wurtz-stannite Cu2CdSiS4, Zr atom occupying a Cd lattice site, 1 in 4 by r2SCAN+rVV10 => substitution energy 0.24 eV
Ca4IrO6 (#167), Sb atom occupying a Ca lattice site (8-fold site), 1 in 16 by GGA-PBEsol => substitution energy 4.46 eV
Au4In2SnSb (#139), Ga atom occupying a Sn lattice site, 1 in 4 by MACE-MPA-0 (machine-learned potential) => substitution energy 0.08 eV
PdSn4 (#12), Pt atom occupying a Pd lattice site, 1 in 6 by BEEF-vdW (remark: doubtful: it includes the strain energy of another functional's geometry) => substitution energy -0.20 eV
NbWS4 (#160), As atom occupying a S lattice site (site 3 of 8), 1 in 24 by HSE06+D3(BJ) (remark: doubtful: this method may have relaxed the cell to another structure than the given one) => substitution energy 2.42 eV
TiPd2 (#139), Sb atom occupying a Pd lattice site, 1 in 18 by vdW-DF (remark: doubtful: it includes the strain energy of another functional's geometry) => substitution energy 0.38 eV
CsPH (P1), Rb substituting for Cs (10-fold site), 1 in 12 by HSE06 => substitution energy 0.12 eV
CuSn2As3 (#9), Si atom occupying an As lattice site (site 2 of 3), 1 in 18 by r²SCAN => substitution energy 0.73 eV
CuIn3As2Te2 (#115), Hg atom occupying a Cu lattice site, 1 in 4 by GGA-PBEsol (remark: doubtful) => substitution energy 0.18 eV
marrite (AgPbAsS3), P atom occupying a S lattice site (3-fold site), 1 in 12 by r2SCAN+rVV10 => substitution energy 1.74 eV
MgLa2GeO6 (R-3), In substituting for Ge, 1 in 4 by GGA-PBEsol => substitution energy 3.70 eV
Ti5Nb3C2N6 (#6), Sn atom occupying a Nb lattice site (next to 1 C and 5 N), 1 in 6 by HSE06 (remark: doubtful: it includes the strain energy of another functional's geometry) => substitution energy 5.79 eV
YScIn2N4 (#10), Ti atom occupying a Sc lattice site, 1 in 4 by MACE-MPA-0 (machine-learned potential) => substitution energy 1.04 eV
L12 TaCo3 (Pm-3m), Be substituting for Co, 1 in 24 by r²SCAN => substitution energy 0.01 eV
SrSnF6 (#148), Al atom occupying a Sn lattice site, 1 in 4 by HSE06 (remark: doubtful: it includes the strain energy of another functional's geometry) => substitution energy 0.18 eV
B6P5As (#8), Se atom occupying a P lattice site (site 2 of 5), 1 in 10 by r²SCAN => substitution energy 2.51 eV
In4BSb5 (Cm), Cd substituting for In (site 1 of 2), 1 in 12 by GGA-PBEsol => substitution energy 0.32 eV
ordered Mg0.75Cd0.25O (#31), Cu atom occupying a Cd lattice site, 1 in 4 by BEEF-vdW (remark: doubtful: it includes the strain energy of another functional's geometry) => substitution energy 1.87 eV
In2PAs (R3m), C substituting for P (site 1 of 4), 1 in 12 by PET-OMAD-S (machine-learned potential) => substitution energy 3.10 eV
MgCr5Se8 (#119), vanadium atom occupying a Cr lattice site (4-fold site), 1 in 10 by r²SCAN => substitution energy -0.40 eV
cubic boron arsenide, Cu atom occupying a B lattice site, 1 in 27 by PET-OMat-S (machine-learned potential) => substitution energy 1.77 eV
Ba3Sc2ZrO9 (#164), Lu atom occupying a Sc lattice site, 1 in 4 by SevenNet-0 (machine-learned potential) => substitution energy -0.10 eV
Au4In3Sb (#139), Al atom occupying an In lattice site (site 1 of 2), 1 in 12 by TM (remark: doubtful: it includes the strain energy of another functional's geometry) => substitution energy 0.02 eV
MgAl2O4 (Cmcm), As substituting for O (next to 4 Al), 1 in 40 by r²SCAN => substitution energy 11.12 eV
Cu3Au-type Pt3In, Ir atom occupying a Pt lattice site, 1 in 24 by LDA (remark: doubtful: it includes the strain energy of another functional's geometry) => substitution energy 0.85 eV
Ag5Sn (#155), Pb atom occupying an Ag lattice site (next to 10 Ag and 2 Sn), 1 in 20 by N12 (remark: doubtful: it includes the strain energy of another functional's geometry) => substitution energy 0.43 eV
Hf2SnS3Se3 (#156), In atom occupying a Sn lattice site, 1 in 4 by rVV10 => substitution energy 0.40 eV
silver aluminium sulfide (AgAlS2) (#33), Cl atom occupying a S lattice site (site 2 of 2), 1 in 16 by optB88-vdW (remark: doubtful: it includes the strain energy of another functional's geometry) => substitution energy 1.66 eV
Ni3ZnO7 (#148), N atom occupying an O lattice site (next to 3 Ni), 1 in 28 by LDA (remark: doubtful: it includes the strain energy of another functional's geometry) => substitution energy 3.09 eV
C15 TiCr2, Sb atom occupying a Ti lattice site, 1 in 8 by r2SCAN+SOC => substitution energy 0.51 eV
La2AgBi (#123), Cu atom occupying an Ag lattice site, 1 in 8 by GGA-PBEsol => substitution energy 0.55 eV
1T-titanium diselenide, Mg atom occupying a Ti lattice site, 1 in 9 by r²SCAN (remark: doubtful: it includes the strain energy of another functional's geometry) => substitution energy 2.17 eV